Simulation summary

Within optB86b-vdW on r²SCAN geometries, In diffusion by exchange with a vacancy in zirconium monocarbide in Fm3̄m, #225 (substitutional on the Zr site, paired with a Zr vacancy, chemical potentials limited by the elemental phases or spontaneous vacancy formation, competing compounds neglected) (remark: the same calculation in r2SCAN missed its lab check; a lower path may be missing; diffusion in real samples may be far faster) is found to have a diffusion activation energy at the equilibrium vacancy concentration under Zr-rich conditions of 10.14 eV and a diffusion activation energy at the equilibrium vacancy concentration under C-rich conditions of 8.95 eV.

Cd migration by the vacancy mechanism in TaN in P-6m2 (on N's site, paired with a vacancy of N, rich limits set by the pure elements or spontaneous vacancies, ignoring other compounds) was studied in PBEsol on r²SCAN geometries (remark: the same calculation in r2SCAN missed its lab check; may not be converged with the cell's size; a structure wasn't relaxed in its final electronic state; diffusion in real samples may be far faster), where its diffusion activation energy at the equilibrium vacancy concentration under Ta-rich conditions equals 4.96 eV and its diffusion activation energy at the equilibrium vacancy concentration under N-rich conditions equals 7.63 eV.

Sb diffusion by exchange with a vacancy in ruthenium aluminide in Pm3̄m, #221 (initial Sb substitution on the Ru sublattice with an Ru vacancy, most stable pair places Sb on an Al site, chemical-potential bounds set by the pure elements or zero vacancy formation energy, no other compounds considered) was studied in PBEsol on r²SCAN geometries (remark: the same calculation in r2SCAN missed its lab check; may not be converged with the cell's size; an upper bound; diffusion in real samples may be far faster), where its diffusion activation energy at the equilibrium vacancy concentration under Ru-rich conditions equals 4.05 eV and its diffusion activation energy at the equilibrium vacancy concentration under Al-rich conditions equals 2.79 eV.

Ge diffusion by exchange with a vacancy in molybdenum mononitride in Pnma, #62 (substituting for Mo, with an Mo vacancy partner, cell setting b < c < a, rich conditions bounded by the elemental phases or by spontaneous vacancy formation, other compounds neglected) was studied in PBEsol on r²SCAN geometries (remark: the same calculation in r2SCAN missed its lab check; the perfect host can distort, which makes this less sure; a structure wasn't relaxed in its final electronic state; diffusion in real samples may be far faster), where its diffusion activation energy at the equilibrium vacancy concentration under Mo-rich conditions equals 3.33 eV and its diffusion activation energy at the equilibrium vacancy concentration under N-rich conditions equals 2.26 eV.

Within optB86b-vdW on r²SCAN geometries, Ni migration by the vacancy mechanism in NbSi2 in P6222 (on Si's site, paired with a vacancy of Si, rich limits set by the pure elements or spontaneous vacancies, ignoring other compounds) (remark: the same calculation in r2SCAN missed its lab check; diffusion in real samples may be far faster) is found to have a diffusion activation energy at the equilibrium vacancy concentration under Nb-rich conditions of 2.42 eV and a diffusion activation energy at the equilibrium vacancy concentration under Si-rich conditions of 3.22 eV.

Within optB86b-vdW on r²SCAN geometries, Ag migration by the vacancy mechanism in Ru2Al3 in I4/mmm (on Al's site, paired with a vacancy of Al, rich limits set by the pure elements or spontaneous vacancies, ignoring other compounds) (remark: the same calculation in r2SCAN missed its lab check; an upper bound; diffusion in real samples may be far faster) is found to have a diffusion activation energy at the equilibrium vacancy concentration under Ru-rich conditions of 2.66 eV and a diffusion activation energy at the equilibrium vacancy concentration under Al-rich conditions of 3.78 eV.

Within RPBE on r²SCAN geometries, Ni migration by the vacancy mechanism in RuSi in Pm-3m (on Ru's site, paired with a vacancy of Ru, rich limits set by the pure elements or spontaneous vacancies, ignoring other compounds) (remark: the same calculation in r2SCAN missed its lab check; an upper bound; diffusion in real samples may be far faster) is found to have a diffusion activation energy at the equilibrium vacancy concentration under Ru-rich conditions of 4.19 eV and a diffusion activation energy at the equilibrium vacancy concentration under Si-rich conditions of 3.72 eV.

Within optB86b-vdW on r²SCAN geometries, Cr diffusion by exchange with a vacancy in Nb₄N₃ in I4/mmm, #139 (substitutional on the Nb site, paired with a Nb vacancy, chemical potentials limited by the elemental phases or spontaneous vacancy formation, competing compounds neglected) (remark: the same calculation in r2SCAN missed its lab check; diffusion in real samples may be far faster) is found to have a diffusion activation energy at the equilibrium vacancy concentration under Nb-rich conditions of 5.05 eV and a diffusion activation energy at the equilibrium vacancy concentration under N-rich conditions of 3.04 eV.